{"compound": "Cu at the Σ5 (310)[001] symmetric tilt grain boundary in fcc Al", "system": "solute coverage 0.99 atoms/nm²", "method": "RPBE", "remark": "the same calculation in r2SCAN missed its lab check", "segregation energy at the most favorable segregation site, referenced to the lowest-energy bulk Al site (negative means segregation is favorable) [eV]": -0.35}